Calculated properties

[r2SCAN+U, Reuss's bound at 300 K] TiTaO4 [P21/c]: Reuss-averaged bulk modulus at 300 K from r2SCAN with a Hubbard U correction = 220.5 GPa
[r2SCAN+U, Reuss's bound at 300 K] stoppaniite (Be3Fe2Si6O18): Reuss-averaged bulk modulus at 300 K from r2SCAN with a Hubbard U correction = 173.0 GPa